First-principles data

Ti impurity at the Σ9 (221)[1-10] symmetric tilt grain boundary in body-centered cubic Mo (energetically preferred site, 0.89 nm² of boundary area per solute atom) was studied in r²SCAN, where its shortest Ti-Mo distance from the solute equals 2.73 Å, its Ti solute charge from Bader analysis equals 1.27 e and its volume of the Voronoi polyhedron around the Ti solute equals 19.2 Å³.
Within r²SCAN on HSE06 geometries, C on N's site next to C on N's site in beta-Si3N4 (P63/m) (charge -1, spin 1/2, on the N site with 3 Si at a mean 1.73 Å and the N site with 3 Si at a mean 1.73 Å, about C3h symmetry, nucleus: N with 3 Si at 1.70 to 1.74 Å, 2.89 Å from the atom with the most spin, mean of 3 alike) (remark: this charge is never the stable one; in a test radical the isotropic part was over 25% off the all-electron value) is found to have an isotropic ¹⁴N hfcc of -2.12 MHz and a ¹⁴N dipolar HFCC A_dip (A∥ = A_iso + 2A_dip) of 0.35 MHz.
ruthenium at the coincidence-lattice interface between Cu(111) and the C-terminated (-1-1-1) face of cubic 3C-SiC (solute coverage 1 atom per 0.72 nm², 13:9 coincidence cell, 13.9° rotation, SiC strained -1.4% and -1.4%) was studied in GGA-PBEsol (remark: the same calculation in r2SCAN missed its lab check; an idealized interface, with no sites tried inside the SiC), where its solute-induced change in the work of separation per solute atom in the Rice-Wang model, solute on the Cu side after fracture (negative = embrittling) equals 0.27 eV.
Within harmonic transition-state theory on optB88-vdW//rev-vdW-DF2, the surface reaction Mo(NH)F(ads) + H(ads) → Mo(NH)(ads) + HF(ads) on Mo/N-terminated β-Mo2N(001) (remark: the same calculation in rev-vdW-DF2 missed its lab check on barriers; the barrier may be far too high, as the path may not begin at the reactant's lowest pose) is found to have a log10(kf/s⁻¹) at 200 °C, per site at unit coverages of -16.1, a log10(kf/s⁻¹) at 300 °C, per site at unit coverages of -10.9 and a log10(kf/s⁻¹) at 400 °C, per site at unit coverages of -7.2.
Within HSE, the (W_{In} + Vac_{In}) complex in IGZO (No. 10) (Ga and Zn ordered in rows, charge +2, spin 1, on the In site with 6 O at a mean 2.19 Å and the In site with 6 O at a mean 2.19 Å, about C2 symmetry, nucleus: O with 1 Zn at 2.04 Å and 2 In at 2.20 to 2.22 Å, with the most spin, mean of 2 alike) is found to have a ¹⁷O isotropic hyperfine coupling constant of -23.7 MHz, a ¹⁷O anisotropic HFCC A_aniso (A∥ = A_iso + 2A_aniso) of -65.0 MHz, a ¹⁷O quadrupolar coupling constant CQ of -14.3 MHz, an asymmetry of the EFG tensor of 0.04, a net spin within the atom's Voronoi cell of 0.908 electrons and a net s-electron spin within the atom's projector augmented-wave sphere of 0.013 electrons.
TiCl3* → TiCl2* + Cl* on Si-terminated C54-TiSi2(111) (13.2 preadsorbed Si/nm²) (surface cell area 1.36 nm²) was studied in harmonic transition-state theory on rev-vdW-DF2 (remark: this method missed its lab check on clean surfaces' barriers; the search may have missed a lower arrangement of the layer), where its decadic logarithm of the forward rate coefficient in s⁻¹ at 200 °C equals 4.3, its decadic logarithm of the forward rate coefficient in s⁻¹ at 300 °C equals 5.6 and its decadic logarithm of the forward rate coefficient in s⁻¹ at 400 °C equals 6.6.
An O atom (bonded to 2 In and 2 Zn; 3.44 Å from the defect) at interstitial H (charge -1; as H on metal; nearest metals Ga at 1.6 Å, Zn at 2.0 Å, In at 2.7 Å, Zn at 3.0 Å and Zn at 3.3 Å) in amorphous In-Ga-Zn oxide (In:Ga:Zn = 4:2:3) was studied in HSE06 on r²SCAN geometries (remark: such values missed their lab check; a learned potential made the glass; usually not the lowest form at this charge; the sign means little, as η is near 1), where its ¹⁷O NMR quadrupolar coupling parameter C_Q equals -2.24 MHz.
Within r²SCAN+rVV10, NiCp2 adsorbed on bare RuAl(110) (molecular adsorbate, areal density 1.00 nm⁻²) (remark: partly dissociated, with a bond stretched by over 18%) is found to have an E_def(surface) of 0.77 eV, a deformation energy of the adsorbate of 6.06 eV, an interaction term of the adsorption energy, with adsorbate and surface in their deformed geometries of -9.99 eV and a dispersion component of the adsorption energy from the nonlocal correlation functional of -1.02 eV.